Simulation summary

At the transition-state theory on r2SCAN+rVV10 level, a single cobalt adatom at an A-type step, with its square microfacet, on Ag(111) (remark: this method missed its lab check on barriers) shows a rate per path of hopping along the step's foot (25 °C) of 990000 s⁻¹, a rate per path of hopping along the step's foot (100 °C) of 2.1e+07 s⁻¹, a rate per path of hopping along the step's foot (250 °C) of 6.8e+08 s⁻¹ and a rate per path of hopping along the step's foot (400 °C) of 4.7e+09 s⁻¹.

At the transition-state theory on r2SCAN+rVV10 level, a single Ti adatom at a close-packed step of W(110) (remark: this method missed its lab check on barriers; the slab's magnetism may be an artefact) shows a rate per path of hopping along the step's foot (25 °C) of 370 s⁻¹, a rate per path of hopping along the step's foot (100 °C) of 37000 s⁻¹, a rate per path of hopping along the step's foot (250 °C) of 7.1e+06 s⁻¹ and a rate per path of hopping along the step's foot (400 °C) of 1.3e+08 s⁻¹.

At the transition-state theory on RPBE with PBEsol's prefactor level, a single Pd adatom at an A step (with a square microfacet) of Hf(0001) (remark: the same calculation in r2SCAN+rVV10 missed its lab check on barriers; the slab's magnetism may be an artefact) shows a rate per path of hopping along the step's foot (25 °C) of 46000 s⁻¹, a rate per path of hopping along the step's foot (100 °C) of 1.7e+06 s⁻¹, a rate per path of hopping along the step's foot (250 °C) of 1e+08 s⁻¹ and a rate per path of hopping along the step's foot (400 °C) of 9.9e+08 s⁻¹.

At the transition-state theory on r2SCAN+rVV10 level, a single Sn adatom at a close-packed step of Au(100) (remark: this method missed its lab check on barriers) shows a rate per path of hopping along the step's foot (25 °C) of 530000 s⁻¹, a rate per path of hopping along the step's foot (100 °C) of 1.2e+07 s⁻¹, a rate per path of hopping along the step's foot (250 °C) of 3.9e+08 s⁻¹ and a rate per path of hopping along the step's foot (400 °C) of 2.8e+09 s⁻¹.

At the transition-state theory on PBEsol level, a single Mo adatom at a close-packed step of Nb(110) (remark: the same calculation in r2SCAN+rVV10 missed its lab check on barriers; the adatom is metastable, as it's lower once it enters or rearranges the surface) shows a rate per path of hopping along the step's foot (25 °C) of 400000 s⁻¹, a rate per path of hopping along the step's foot (100 °C) of 8.9e+06 s⁻¹, a rate per path of hopping along the step's foot (250 °C) of 3e+08 s⁻¹ and a rate per path of hopping along the step's foot (400 °C) of 2.1e+09 s⁻¹.

According to transition-state theory on RPBE with PBEsol's prefactor, an adsorbed Pd monomer at a type-B step (triangular microfacet) on Ru(0001) (remark: the same calculation in r2SCAN+rVV10 missed its lab check on barriers) has a rate per path of hopping along the step's foot (25 °C) of 59000 s⁻¹, a rate per path of hopping along the step's foot (100 °C) of 1.8e+06 s⁻¹, a rate per path of hopping along the step's foot (250 °C) of 9e+07 s⁻¹ and a rate per path of hopping along the step's foot (400 °C) of 7.8e+08 s⁻¹.

At the transition-state theory on PBEsol level, an adsorbed Fe monomer at a type-B step (triangular microfacet) on Pt(111) (remark: the same calculation in r2SCAN+rVV10 missed its lab check on barriers) shows a rate per path of hopping along the step's foot (25 °C) of 860000 s⁻¹, a rate per path of hopping along the step's foot (100 °C) of 1.7e+07 s⁻¹, a rate per path of hopping along the step's foot (250 °C) of 5e+08 s⁻¹ and a rate per path of hopping along the step's foot (400 °C) of 3.2e+09 s⁻¹.

According to transition-state theory on RPBE with r2SCAN+rVV10's prefactor, a single magnesium adatom at an A-type step, with its square microfacet, on Os(0001) (remark: the same calculation in r2SCAN+rVV10 missed its lab check on barriers) has a rate per path of hopping along the step's foot (25 °C) of 3.1e+06 s⁻¹, a rate per path of hopping along the step's foot (100 °C) of 5.5e+07 s⁻¹, a rate per path of hopping along the step's foot (250 °C) of 1.5e+09 s⁻¹ and a rate per path of hopping along the step's foot (400 °C) of 9e+09 s⁻¹.